First-principles data

PBE0-D3(BJ)/SMD//B3LYP-D4 gives the ZrF3-NHZr(OH)3 + HF2⁻ reaction in water (Zr–N cleavage, cluster model of an oxidized Zr nitride surface) (3 further explicit waters, etchant at 1 mol/L, an alternative to the lowest path found, a path on which the metal first binds the new group) (remark: this method missed its lab check; the metal has fewer neighbors than in many solids, so may react far more easily than its film; the metal may hold too few waters; ωB97M-V's barriers on metals are below measured ones; forms with a further bridge, which can be much lower, were left out) a largest free energy barrier at 25 °C measured from the reactants or any preceding minimum of 84.8 kJ mol⁻¹.

ωB97M-V/C-PCM//B3LYP-D4 gives the Si–N bond-breaking reaction between H3PO4 and Si(NH2)3-NHSiF3 (silicon nitride in the cluster approximation) under aqueous conditions (3 further explicit waters, etchant at 1 mol/L, an alternative to the lowest path found, associative path) (remark: this method missed its lab check; ωB97M-V's Si-N barriers are far below those from measured etch rates) a largest free energy barrier at 25 °C measured from the reactants or any preceding minimum of 140.7 kJ mol⁻¹.